Computed values

Crystal & Symmetry & Functional & E$_{inv}$ (r2SCAN, negative for inverted bands) [eV] \\
\hline
tetragonal ordered CdTe$_{0.5}$Se$_{0.5}$ & P-4m2, No. 115 & r2SCAN with spin-orbit coupling & 0.83 \\
MgPb2P2 & R-3m & r2SCAN with spin-orbit coupling & 0.41 \\